First-principles data

BiMgTeO6 [P-31c] / r²SCAN / calculated band gap 0.0 eV
Au₂CuMn [P4/mmm] / r²SCAN / wavelength (dip in reflectance) 430 nm / reflectance (dip in reflectance) 43 %